Computed values

[r²SCAN + SOC] trigonal CsRbSn2As2 (P3m1): valence-band spin-splitting energy = 68 meV, spin splitting of the conduction band = 19 meV, coefficient α of the linear-in-k spin splitting in the conduction band = 0.78 eV Å
[r²SCAN + SOC] AgSc(CO3)2 (C2/c): valence-band spin-splitting energy = 0.00 meV, spin-splitting parameter α of the valence band = 0.00 eV Å, spin splitting of the conduction band = 0.00 meV, coefficient α of the linear-in-k spin splitting in the conduction band = 0.00 eV Å
[r²SCAN + SOC] monoclinic Sr6Sc2Al4O15 (C2): valence-band spin-splitting energy = 0.00 meV, spin splitting of the conduction band = 0.00 meV
[r²SCAN + SOC] Ca2BiRhO6 (P21/c): valence-band spin-splitting energy = 0.00 meV, spin-splitting parameter α of the valence band = 0.00 eV Å, spin splitting of the conduction band = 0.00 meV, coefficient α of the linear-in-k spin splitting in the conduction band = 0.00 eV Å
[r²SCAN + SOC] monoclinic Na2Mg2US6 (C2/m): valence-band spin-splitting energy = 0.00 meV, spin-splitting parameter α of the valence band = 0.00 eV Å, spin splitting of the conduction band = 0.00 meV, coefficient α of the linear-in-k spin splitting in the conduction band = 0.00 eV Å
[r²SCAN + SOC] triclinic C19H13BrO3S (P-1): valence-band spin-splitting energy = 0.00 meV, spin-splitting parameter α of the valence band = 0.00 eV Å, spin splitting of the conduction band = 0.00 meV, coefficient α of the linear-in-k spin splitting in the conduction band = 0.00 eV Å
[r²SCAN + SOC] tetragonal Fr2PdI2Cl4 (I4/mmm): valence-band spin-splitting energy = 0.00 meV, spin-splitting parameter α of the valence band = 0.00 eV Å, spin splitting of the conduction band = 0.00 meV, coefficient α of the linear-in-k spin splitting in the conduction band = 0.00 eV Å
[r²SCAN + SOC] Bi2O3 (Pbcn): valence-band spin-splitting energy = 0.00 meV, spin-splitting parameter α of the valence band = 0.00 eV Å, spin splitting of the conduction band = 0.00 meV, coefficient α of the linear-in-k spin splitting in the conduction band = 0.00 eV Å